Calculated properties

When PbTiSiO5 (space group C2/c, #15) is calculated with r2SCAN meta-GGA, the minimum silicon–oxygen bond distance d_min is 1.64 Å, the minimum titanium–oxygen bond distance d_min is 1.88 Å and the minimum lead–oxygen bond distance d_min is 2.38 Å.
When V2W6Mo (space group P-3m1, #164) is calculated with r2SCAN meta-GGA, the reflectance (λ = 450 nm) is 53 %, the reflectance (λ = 550 nm) is 54 %, the reflectance (λ = 633 nm) is 58 % and the reflectance (λ = 650 nm) is 58 %.
We ran r2SCAN meta-GGA on TaPd4Pt (space group C2/m) and found that its plasma energy ħω_p is 4.46 eV, its Fermi velocity vF (rms) is 4.02 ×10⁵ m/s, its interconnect figure of merit ρλ is 11.0 ×10⁻¹⁶ Ω m², its lowest plasma frequency ωp is 4.14 eV, its largest principal plasma frequency is 4.87 eV and its product of bulk resistivity and mean free path (ρ0λ) along the optimal axis is 9.43 ×10⁻¹⁶ Ω m².
We ran r2SCAN meta-GGA on Zr2NbGe2 (space group P4/mbm) and found that its PDOS(EF) of zirconium 4d orbitals per eV per atom of Zr is 0.44, its PDOS(EF) of niobium 4d orbitals per eV per atom of Nb is 0.74, its PDOS(EF) of germanium 4s orbitals per eV per atom of Ge is 0.005 and its PDOS(EF) of germanium 4p orbitals per eV per atom of Ge is 0.064.
We ran r2SCAN meta-GGA on ScRuB2 (space group Pnma) and found that its resistivity × MFP, worst axis is 28.9 ×10⁻¹⁶ Ω m².
We ran r2SCAN meta-GGA on Pd4Au3Sb2 (space group C2/m, #12) and found that its imaginary dielectric function ε2 (interband only) at 0.5 eV is 76, its imaginary dielectric function ε2 (interband only) at 0.75 eV is 54, its imaginary dielectric function ε2 (interband only) at 1 eV is 27, its imaginary dielectric function ε2 (interband only) at 1.25 eV is 16, its imaginary dielectric function ε2 (interband only) at 1.5 eV is 16 and its imaginary dielectric function ε2 (interband only) at 2 eV is 16.
When TaMoSe4 (space group P-6m2) is calculated with r2SCAN+rVV10, the elastic tensor component C11 is 174 GPa, the elastic tensor component C12 is 49.8 GPa, the elastic tensor component C13 is 9.8 GPa, the elastic tensor component C33 is 49.6 GPa and the elastic tensor component C44 is 11.7 GPa.
When CsTaVS5 (space group P-1, #2) is calculated with r2SCAN+rVV10, the ΔE_hull is 50 meV atom⁻¹, the cohesive energy Ec is 4.89 eV per atom, the mass per unit volume is 4.25 g/cc and the formation energy with SOC is -1.206 eV per atom.
When Fe3Pt5 (space group Cmmm, #65) is calculated with r2SCAN meta-GGA, the elastic tensor component C44 is 124 GPa, the elastic tensor component C55 is 110 GPa and the elastic tensor component C66 is 121 GPa.
We ran r2SCAN meta-GGA on LaAu6Al (space group P4/mmm, #123) and found that its N(EF) including spin-orbit coupling is 0.34 per eV per atom.
When KH7C3O3 (space group C2/m, #12) is calculated with r2SCAN+rVV10 shifted to the HSE06 gap, the static refractive index n(0) is 1.59, the ion-clamped dielectric constant is 2.51, the real part of the complex refractive index at 589 nm is 1.60, the double refraction at long wavelengths is 0.029, the birefringence value (Δn) at λ = 589 nm is 0.031 and the Abbe value is 66.
We ran r2SCAN shifted to the HSE06 gap on ordered Cd0.75Zn0.25O (space group Pmn21, #31) and found that its static refractive index n(0) is 2.24, its ion-clamped dielectric constant is 5.02, its real part of the complex refractive index at 589 nm is 2.19, its double refraction at long wavelengths is 0.034, its birefringence value (Δn) at λ = 589 nm is 0.104 and its direct absorption edge (α = 1 μm⁻¹) is 1.31 eV.
When Bi2MgAlO6 (space group P21/c) is calculated with r2SCAN meta-GGA, the N(EF) is 0.40 per eV per atom.
We ran r2SCAN meta-GGA on Hf7Co3 (space group P63mc, #186) and found that its resistivity × MFP, worst axis is 28.8 ×10⁻¹⁶ Ω m².
We ran HSE06 hybrid DFT on Ba4SnTe5 (space group I4/mmm, #139) and found that its computed energy gap is 1.41 eV.
When TiPd5Pt6 (space group Immm) is calculated with r2SCAN meta-GGA, the ⟨q_Bader⟩(Ti) is 1.70 e, the ⟨q_Bader⟩(Pd) is 0.04 e and the ⟨q_Bader⟩(Pt) is -0.32 e.